Crystal & Space group & Theory & Result \\
\hline
FeRh4AgGa2 & P4/mmm & r2SCAN meta-GGA & reflectivity at 450 nm 55 %; reflectivity at 550 nm 57 %; reflectivity at 633 nm 58 %; reflectivity at 650 nm 59 % \\
tetragonal In$_4$As$_3$Te & I$\bar{4}$2m, No. 121 & r2SCAN+rVV10 & In 5s electron count per atom (filled states) 1.2; occupied In 5s band center relative to the Fermi level -6.87 eV; In 5p electron count per atom (filled states) 1.6; As 4s electron count per atom (filled states) 1.6; occupied As 4s band center relative to the Fermi level -11.93 eV; As 4p electron count per atom (filled states) 3.7 \\
triclinic barium pyroborate & P$\bar{1}$, No. 2 & r2SCAN meta-GGA & n-type DOS effective mass 0.56 m_0; effective conduction band density of states (300 K) 1.1e+19 cm⁻³; energy distance from the lowest conduction band to the next 0.73 eV; effective mass (holes) 5.2 m_0; m$_{dh}$* 6.8 m_0; 300 K effective density of valence-band states N$_V$ 4.5e+20 cm⁻³ \\
monoclinic LiCrO$_3$F & C2/m, No. 12 & r2SCAN meta-GGA & electron effective mass 3.80 m_0 \\
rhombohedral RbTlAg$_2$Cl$_6$ & R3, No. 146 & r2SCAN+rVV10 & Rb 4p electron count per atom (filled states) 6.0; DOS-weighted average of E − E$_{VBM}$ over occupied Rb 4p states -9.82 eV; Tl 6s electron count per atom (filled states) 1.1; DOS-weighted average of E − E$_{VBM}$ over occupied Tl 6s states -6.89 eV; Tl 6p electron count per atom (filled states) 1.3; Ag 4d electron count per atom (filled states) 9.9 \\
tetragonal ScTi$_2$Al$_5$ & I4/mmm, No. 139 & r2SCAN meta-GGA & ε′(633 nm) -2.0; optical dielectric constant (imaginary part, 633 nm) 23 \\
tetragonal Ta$_4$GaSi & P4/mcc, No. 124 & r2SCAN meta-GGA & ε′(633 nm) 6.0; optical dielectric constant (imaginary part, 633 nm) 24 \\
monoclinic Cd$_2$Cl$_3$F & C2/m, No. 12 & r2SCAN+rVV10 & distance between the nearest cadmium and fluorine atoms 2.25 angstrom; distance between the nearest cadmium and chlorine atoms 2.58 angstrom \\
CeUO5 & C2/c & r2SCAN shifted to the HSE06 gap & n$_∞$ 2.21; clamped-ion dielectric permittivity ε(∞) 4.88; refractive index at 589 nm 2.31; static electronic birefringence 0.262; birefringence Δn at 589 nm 0.292; Abbe's number 15 \\
monoclinic Sr$_2$PuCl$_8$ & C2/m, No. 12 & r2SCAN+U & Bader volume averaged over Sr sites 19.1 Å³; Bader volume averaged over Pu sites 18.1 Å³; Bader volume averaged over Cl sites 33.0 Å³ \\
trigonal SrZr(PO$_4$)$_2$ & P$\bar{3}$m1, No. 164 & r2SCAN+SOC & VB spin splitting 0.00 meV; valence-band linear Rashba/Dresselhaus spin-splitting coefficient 0.00 eV Å; conduction-band spin splitting 0.00 meV; conduction band spin splitting parameter α$_c$ 0.00 eV Å \\
orthorhombic RbAuSe$_2$ & Cmcm, No. 63 & HSE06 hybrid DFT & theoretical bandgap 1.60 eV \\